Formula	Symmetry	Functional	Atomic volume [Å³/atom]
LaAgZn2	Pnma	r2SCAN meta-GGA	20.8
Ag2Au9Zn	P4/mmm	r2SCAN meta-GGA	17.2
Cs3TlGe2O7	C2/c	r2SCAN meta-GGA	21.2
RbKBiO3	C2/c	r2SCAN meta-GGA	21.0
SrIrSbO6	P-31c	r2SCAN meta-GGA	14.3
C8H16N2O6	P2_1/c	r2SCAN+rVV10	7.8
Cs2Pd(SO4)2	P-1	r2SCAN meta-GGA	19.7
Ta5W4Au	P4/mmm	r2SCAN meta-GGA	17.0
RbAuBr2	R-3m	r2SCAN+rVV10	47.8
Y3Mg3Cu2Ga	P-62m	r2SCAN meta-GGA	21.9
SrV3(BO3)4	P1	r2SCAN+U	10.1
LiLa4AgO8	Cmmm	r2SCAN meta-GGA	14.7
Ba2Ir2In3Sn	Cm	r2SCAN meta-GGA	26.5
Y4RhGa3	Pmm2	r2SCAN meta-GGA	23.2
K14Ba2O9	P-3	r2SCAN meta-GGA	23.1
ScNiBC	P4/nmm	r2SCAN meta-GGA	10.6